Simulation summary

Formula  Symmetry  System  Theory  Remark  Result  expt.
Fe3Al  Fm-3m  -  SOGGA11  -  density of electronic states g(E) within roughly 0.4 eV on either side of the Fermi level 1.205 states/eV per atom; spin polarization P close to the Fermi level -1.76 %; largest local magnetic moment (spin contribution) 2.205 μB  ordered moment = 1.46 μB (D03, for Fe, Fe1 site)
tetragonal Ag$_2$CuTiS$_4$ (silver copper titanium sulfide)  I$\bar{4}$2m  -  DFT (PBEsol)  -  density of electronic states g(E) within roughly 0.4 eV on either side of the Fermi level 0.536 states/eV per atom  -
monoclinic Ga$_2$NAs  Pm  C-for-N substitution (site 3 of 3), 1 in 6  SCAN+rVV10  doubtful: it includes the strain energy of another functional's geometry  substitutional energy 1.4 eV  -
rhombohedral NaScIn$_2$Cl$_6$ (sodium scandium indium chloride)  R3  neutral In interstitial, 30-atom cell  TASK  -  total spin magnetic moment of the cell 1 μB; largest local magnetic moment (spin contribution) 0.140 μB  -
orthorhombic SrLaTi$_2$O$_6$ (strontium lanthanum titanium oxide)  Pmn2$_1$  H-for-O substitution (site 3 of 4), 1 in 24  DFT (PBEsol)  -  density of electronic states g(E) within roughly 0.4 eV on either side of the Fermi level 0.317 states/eV per atom  -
monoclinic intermetallic Fe$_5$Rh(100) slab  C2/m  8.6 Å film  r2SCAN+rVV10  -  theoretical bandgap energy 0.0 eV  -
InS  R-3m  sheet, 3 layers  r2SCAN+D3(BJ)  -  cleavage energy E$_{cl}$ 0.3 J/m²  -
monoclinic intermetallic NiCu$_2$Sn$_4$  C2/m  -  r2SCAN meta-GGA  -  cell volume per atom 19 Å3/atom  -
trigonal Ta$_2$MoSi$_2$C$_5$  P3m1  Nb-for-Ta substitution (site 1 of 2), 12.5% Nb  v2-sregTM  -  density of electronic states g(E) within roughly 0.4 eV on either side of the Fermi level 0.424 states/eV per atom  -
tetragonal CaPt$_2$AlSi (calcium platinum aluminum silicide)  P4/nmm  -  PET-OMat-S (machine-learned potential)  -  cell volume per atom 18 Å3/atom  -
orthorhombic InGaBSb$_3$  Imm2  -  HSE06 hybrid DFT  doubtful: it includes the strain energy of another functional's geometry  ΔE$_f$ 0.1 eV atom⁻¹  -
tetragonal intermetallic YbPb(110) slab  P4/mmm  12.5 Å film  HSE06 hybrid DFT  -  work function 3.4 eV  -
rhombohedral intermetallic Ti$_2$Ru$_4$PtAl$_3$  R3m  neutral Al antisite on the Ti site (next to 6 Al, 1 Pt and 7 Ru), 30-atom cell  HSE06 hybrid DFT  -  density of electronic states g(E) within roughly 0.4 eV on either side of the Fermi level 0.240 states/eV per atom  -
orthorhombic intermetallic CaLa$_2$Zn(001) slab  Immm  18.4 Å film  HSEsol+SOC  -  work function 2.5 eV  -
Pd6HfGe4  P-6m2  -  HSE06 hybrid DFT  -  density of electronic states g(E) within roughly 0.4 eV on either side of the Fermi level 0.246 states/eV per atom  -
monoclinic In$_5$P$_2$As$_3$  C2  Si-for-P substitution, 1 in 6  r2SCAN meta-GGA  -  substitutional energy 1.9 eV  -
tetragonal Ba$_2$AuCu$_3$As$_4$ (barium gold copper arsenide)  P$\bar{4}$m2  -  r2SCAN meta-GGA  -  density of electronic states g(E) within roughly 0.4 eV on either side of the Fermi level 0.367 states/eV per atom  -
trigonal intermetallic WMoRu$_6$  P$\bar{3}$m1  neutral Mo antisite on the Ru site (next to 3 Mo, 8 Ru and 1 W), 48-atom cell  r2SCAN meta-GGA  -  density of electronic states g(E) within roughly 0.4 eV on either side of the Fermi level 0.944 states/eV per atom  -
orthorhombic Pb$_2$SnS$_3$ (lead tin sulfide)  Pmmn  -  DFT-LDA  -  theoretical smallest valence-to-conduction band gap at the same k-point 0.675 eV  -
orthorhombic Cu$_2$HgSnS$_2$Te$_2$  Fmm2  Ga-for-Hg substitution, 1 in 4  HSE06 hybrid DFT  -  density of electronic states g(E) within roughly 0.4 eV on either side of the Fermi level 0.060 states/eV per atom  -
triclinic Lu$_4$Zr$_3$O$_{12}$ (lutetium zirconium oxide)  P$\bar{1}$  neutral Zr vacancy (site 1 of 2), 38-atom cell  HSE06 hybrid DFT  -  theoretical ε(lowest unoccupied) − ε(highest occupied) 2.071 eV  -
triclinic BaVSn$_2$F$_8$ (barium vanadium tin fluoride)  P$\bar{1}$  (010) surface, 11.0 Å film  r2SCAN meta-GGA  -  E$_{vac}$ − E$_{VBM}$ 3.2 eV  -
monoclinic WCl$_3$Br  C2/m  I-for-Cl substitution (2-fold site), 4.17% I  CAM-B3LYP  doubtful  theoretical widest gap in the density of states around E$_F$ 3.924 eV; theoretical ε(lowest unoccupied) − ε(highest occupied) 3.924 eV  -
SrSnS2  P21/m  (010) surface, 8.3 Å film  HSE12s  -  theoretical bandgap energy 1.8 eV  -